First-principles data

vdW-DF predicts that As1 La1 Se1 Sr1 (space group R3m) has a calculated band-gap energy of 0.97 eV.
r²SCAN predicts that Ni7SiAs2 (space group I4/mmm) has a volume per atom of 12.1 Å^3/atom.